Relaxed structures from a DFT study of these cases:
- the etch step (*Si)SiF3 + F2(g) → *SiF + SiF4(g) (F2 breaking the last Si-Si back bond; once the site has reacted with 2 F2) on Si0.5Ge0.5(100)-(2×1), with one F on each dimer atom
- the etch step F2(g) → F (on a further Ge) + F (on a further Si), with the surface's Si-Ge and Ge-F parted, and Ge-F formed (the first reaction of F2 near the Si-Si back bond of (*Si)SiF3; once the site has reacted with 2 F2) on Si0.5Ge0.5(100)-(2×1), with one F on each dimer atom

They can include metastable forms and reference structures, such as a clean host or a free molecule. Learned potentials proposed many of the starting structures, and made any amorphous part.

A slab (F14Ge28H16Si28), relaxed in r2SCAN+rVV10 with the first 32 atoms held:
86
Lattice="11.0667 0 0 0 11.0667 0 0 0 25" pbc="T T F"
H 3.6 0.84 6.01
H 9.12 0.84 6.01
H 4.7 1.92 6.02
H 10.26 1.95 6.04
H 0.81 3.58 6.04
H 6.37 3.6 6.02
H 1.93 4.68 6.03
H 7.48 4.72 6.05
H 9.13 6.33 6.04
H 3.58 6.37 6
H 4.72 7.49 6.04
H 10.24 7.5 6.04
H 0.83 9.1 6.05
H 6.34 9.12 6.04
H 1.93 10.23 6.02
H 7.47 10.22 6.02
Ge 2.77 0 6.96
Ge 8.3 0 6.96
Si 0 2.77 6.96
Ge 5.53 2.77 6.96
Ge 2.77 5.53 6.96
Si 8.3 5.53 6.96
Si 0 8.3 6.96
Si 5.53 8.3 6.96
Si 1.38 1.38 8.34
Ge 6.92 1.38 8.34
Si 4.15 4.15 8.34
Ge 9.68 4.15 8.34
Si 1.38 6.92 8.34
Si 6.92 6.92 8.34
Ge 4.15 9.68 8.34
Ge 9.68 9.68 8.34
Si 2.733 2.803 9.661
Si 0.027 5.528 9.722
Ge 5.536 5.53 9.722
Ge 2.75 8.283 9.743
Si 8.27 8.287 9.686
Si 5.55 11.044 9.683
Ge 11.063 0.04 9.767
Ge 8.331 2.747 9.787
Ge 4.098 1.338 10.96
Si 1.402 4.147 11.106
Si 6.912 4.142 11.078
Ge 9.606 6.876 11.062
Si 1.382 9.686 11.075
Ge 6.931 9.692 11.103
Si 9.717 1.416 11.223
Ge 4.197 6.952 11.21
Ge 5.547 2.683 12.343
Ge 11.043 8.311 12.408
Si 2.75 11.056 12.381
Si 0.061 2.804 12.531
Si 8.174 5.517 12.467
Ge 2.757 5.533 12.595
Si 5.579 8.383 12.579
Ge 8.338 11.05 12.602
Si 1.41 1.314 13.813
Ge 4.139 3.93 13.835
Ge 9.704 4.279 13.826
Si 4.11 9.771 13.823
Ge 6.793 1.33 13.949
Si 6.969 6.993 13.885
Si 9.811 9.699 13.923
Ge 1.327 6.968 13.953
F 5.563 4.518 14.797
Ge 8.391 2.72 15.125
Ge 8.887 7.841 15.058
Ge 2.255 8.913 15.069
Si 0.514 10.646 15.105
Si 4.969 0.399 15.183
Ge 3.222 2.118 15.154
Si 10.568 6.059 15.154
F 9.66 1.561 15.527
F 4.087 6.401 15.527
Si 5.632 6.71 15.778
F 5.581 8.233 16.237
F 7.907 3.364 16.649
F 10.877 5.621 16.65
F 0.292 10.946 16.648
F 2.713 2.592 16.744
F 8.406 8.156 16.711
F 2.663 8.591 16.73
F 5.288 11.054 16.68
F 6.17 5.875 16.984
F 8.064 10.517 17.126
F 7.839 0.802 17.452
